Task: estimate the r2SCAN result for a (100)-oriented Sc<sub>2</sub>In<sub>2</sub>GaN<sub>5</sub> surface [No. 12] (13.8 Å film).
Answer: mean distance to the nearest neighbour 2.155 Å, distance between the film's outermost nuclei 12.78 Å and shortest distance between two atoms 1.890 Å

Task: estimate the r2SCAN result for a (100)-oriented Mo<sub>6</sub>Ag surface [No. 69] (7.8 Å film).
Answer: mean distance to the nearest neighbour 2.539 Å, distance between the film's outermost nuclei 6.659 Å and shortest distance between two atoms 2.443 Å

Task: estimate the PBEsol result for a film, in (100) orientation, of CaAgCuSi<sub>2</sub> (about 8 Å thick, with Pd for the outermost Ag).
Answer: mean distance to the nearest neighbour 2.507 Å, height between the outermost atoms 6.493 Å and distance from a replaced site to the nearest atom of the rest of the film 2.338 Å

Task: estimate the r2SCAN result for a (100)-oriented surface of RbK₂PtO₄ [I4̄m2, tetragonal] (15.8 Å film).
Answer: mean distance to the nearest neighbour 2.191 Å, distance between the film's outermost nuclei 14.85 Å and shortest distance between two atoms 1.837 Å

Q: What does r2SCAN give for the (101) surface of ScCr2Ga4 [I4/mmm] (11.8 Å film) (remark: doubtful)?
A: The mean distance to the nearest neighbour is 2.552 Å, the distance between the film's outermost nuclei is 10.73 Å and the shortest distance between two atoms is 2.467 Å.

Task: estimate the r2SCAN result for a (100)-oriented CaZn<sub>3</sub>Ge<sub>2</sub> surface [No. 12] (7.2 Å film).
Answer: mean distance to the nearest neighbour 2.561 Å, distance between the film's outermost nuclei 4.900 Å and shortest distance between two atoms 2.381 Å

Task: estimate the r2SCAN result for a (0001)-oriented D024 ZrPd<sub>3</sub> surface [No. 194] (11.5 Å film).
Answer: mean distance to the nearest neighbour 2.760 Å, distance between the film's outermost nuclei 9.203 Å and shortest distance between two atoms 2.749 Å

Q: What does r2SCAN give for a (100)-oriented WV<sub>2</sub>O<sub>6</sub> surface [No. 136] (4.6 Å film)?
A: The mean distance to the nearest neighbour is 1.824 Å, the distance between the film's outermost nuclei is 4.447 Å and the shortest distance between two atoms is 1.780 Å.

Task: estimate the r2SCAN result for a (11-20)-oriented Ba<sub>2</sub>Pt surface [No. 166] (13.5 Å film).
Answer: mean distance to the nearest neighbour 3.043 Å, distance between the film's outermost nuclei 11.32 Å and shortest distance between two atoms 2.973 Å

Q: What does r2SCAN+D3(BJ) give for a two-dimensional crystal of Pt<sub>3</sub>TaTeSe<sub>7</sub> [No. 6] (1 layer)?
A: The mean distance to the nearest neighbour is 2.518 Å, the height between the outermost atoms is 3.485 Å, the lattice constant a is 3.676 Å and the lattice constant b is 12.49 Å.

Task: estimate the r2SCAN result for the (101) surface of Y5Sn3 [I4/mcm] (13.5 Å film).
Answer: mean distance to the nearest neighbour 3.111 Å, distance between the film's outermost nuclei 12.32 Å and shortest distance between two atoms 3.004 Å

Task: estimate the HSE06 result for the (010) surface of Cs2BaSn2S4 [C2/m] (6.2 Å film).
Answer: mean distance to the nearest neighbour 2.714 Å, distance between the film's outermost nuclei 4.047 Å and shortest distance between two atoms 2.332 Å

Q: What does PBEsol give for a (11-20)-oriented RuCo<sub>3</sub>Cu surface [No. 160] (7.6 Å film)?
A: The mean distance to the nearest neighbour is 2.374 Å, the distance between the film's outermost nuclei is 6.295 Å and the shortest distance between two atoms is 2.308 Å.

Q: What does r2SCAN give for a (11-20)-oriented B<sub>5</sub>P<sub>2</sub>AsSb<sub>2</sub> surface [No. 160] (5.2 Å film)?
A: The mean distance to the nearest neighbour is 1.995 Å, the distance between the film's outermost nuclei is 4.299 Å and the shortest distance between two atoms is 1.859 Å.

Task: estimate the r2SCAN result for a (010)-oriented La<sub>3</sub>Ga<sub>3</sub>Ge surface [No. 44] (11.1 Å film).
Answer: mean distance to the nearest neighbour 2.795 Å, distance between the film's outermost nuclei 9.053 Å and shortest distance between two atoms 2.487 Å

Q: What does HSE06 give for a (100)-oriented LiBaGaP<sub>2</sub> surface [No. 12] (10.8 Å film)?
A: The mean distance to the nearest neighbour is 2.530 Å, the distance between the film's outermost nuclei is 9.338 Å and the shortest distance between two atoms is 2.265 Å.

Task: estimate the r2SCAN result for a (010)-oriented HfZrVN<sub>3</sub> surface [No. 44] (8.9 Å film).
Answer: mean distance to the nearest neighbour 2.157 Å, distance between the film's outermost nuclei 6.881 Å and shortest distance between two atoms 2.067 Å

Q: What does r2SCAN+D3(BJ) give for a two-dimensional crystal of TaWMoSe<sub>6</sub> [No. 8] (1 layer)?
A: The mean distance to the nearest neighbour is 2.540 Å, the height between the outermost atoms is 3.342 Å, the lattice constant a is 3.365 Å and the lattice constant b is 17.50 Å.

Task: estimate the r2SCAN result for a (100)-oriented Y<sub>5</sub>AsSb<sub>4</sub> surface [No. 139] (6.4 Å film).
Answer: mean distance to the nearest neighbour 2.981 Å, distance between the film's outermost nuclei 4.686 Å and shortest distance between two atoms 2.851 Å

Q: What does r2SCAN give for a (110)-oriented Ni<sub>4</sub>Si surface [No. 87] (11.5 Å film)?
A: The mean distance to the nearest neighbour is 2.371 Å, the distance between the film's outermost nuclei is 10.41 Å and the shortest distance between two atoms is 2.327 Å.

Q: What does r2SCAN give for a (110)-oriented Pt<sub>4</sub>PdZn<sub>5</sub> surface [No. 123] (6.0 Å film)?
A: The mean distance to the nearest neighbour is 2.617 Å, the distance between the film's outermost nuclei is 4.232 Å and the shortest distance between two atoms is 2.571 Å.

Task: estimate the HSE06 result for the (100) surface of K2NaNbSe4 [I-42m] (15.9 Å film).
Answer: mean distance to the nearest neighbour 2.717 Å

Q: What does r2SCAN give for a (001)-oriented Ti<sub>2</sub>TaNbO<sub>8</sub> surface [No. 71] (10.1 Å film)?
A: The mean distance to the nearest neighbour is 1.943 Å, the distance between the film's outermost nuclei is 9.292 Å and the shortest distance between two atoms is 1.844 Å.

Task: estimate the PBEsol result for a (100) film of Fe4Pt2Pd2Ni (about 11 Å thick (on the ordered crystal's own axes), with Ag for the outermost Pd).
Answer: mean distance to the nearest neighbour 2.509 Å, height between the outermost atoms 9.504 Å and distance from a replaced site to the nearest atom of the rest of the film 2.633 Å